First-principles data

Within SevenNet-l3i5 (machine-learned potential), MgAu2AgAl2 [No. 164] is found to have a bulk elastic modulus of 97 GPa.

Within DFT (r2SCAN), RbGaTe2 [I4/mcm] is found to have a min. optical phonon freq. at Γ (imag. as negative) of 51.15 1/cm.

Within PET-MAD-S 1.6 (machine-learned potential), HgZn3TeSe3 [No. 6] is found to have a bulk elastic modulus of 53 GPa.

LiInTe2 [R-3m] was studied in DFT (r2SCAN) (remark: doubtful), where its c-axis lattice parameter equals 21.21 Å.